Calculated properties

With SCAN, we obtain for tetragonal Sr$_4$MoWCr$_2$O$_{12}$ in I4/mmm, No. 139 (remark: not the ground state; doubtful) a total magnetic moment per atom of 0.22 μ_B/atom.
With PET-MAD-S 1.6 (machine-learned potential), we obtain for tetragonal ordered GaAs$_{0.2}$Sb$_{0.8}$ in I-4m2, No. 119 a minimum optical phonon frequency ω$_{min}$ at the Γ point (imaginary modes negative) of 49.55 1/cm.
Calculations on In2NAs in P3m1 with r²SCAN yield an electronic DOS in a window of about ±0.4 eV centered on the Fermi energy of 0.150 states/eV per atom.
Calculations on Ge substituting for B in B2S2Te in I41md (1 in 12) with HSE03 (remark: doubtful: the run may have ended in a false, metastable or unconverged electronic or spin state) yield a computed widest DOS gap near the Fermi level E$_F$ of 1.069 eV, a computed E$_{gap}$ (HOMO-LUMO) of 0.000 eV, a total magnetic moment per cell of 0.260 Bohr magnetons and a max. atomic spin moment m$_s$ of 0.050 Bohr magnetons.
Calculations on the (11-20) surface of Mg2CdZnO4 in P3m1 (8.4 Å film) with GGA-PBE yield a computed bandgap energy of 1.47 eV.
Calculations on TaW2 in Fmmm with GGA-PBE yield a V/N of 16.6 Å³/atom.
Calculations on the (101) facet of tetragonal germania (9.7 Å thin film) with GGA-PBEsol yield an E$_{vac}$ − E$_{CBM}$ of 5.58 eV.
Calculations on the neutral v$_{Si}$ defect (next to 3 C) in rhombohedral CSi$_3$ in R3m, No. 160 (28-atom cell, Si-rich growth conditions) with optB86b-vdW (remark: doubtful: it includes the strain energy of another functional's geometry) yield a formation enthalpy of -1.76 eV.